Simulation summary

We ran r²SCAN on ordered Mg0.5Zn0.5Te in Pmc21 (remark: signs depend on the cell's orientation) and found that its second-order non-linear optical coefficient d33 is 27.0 pm/V, its second-order non-linear optical coefficient d32 is -11.4 pm/V and its second-order non-linear optical coefficient d31 is -10.3 pm/V.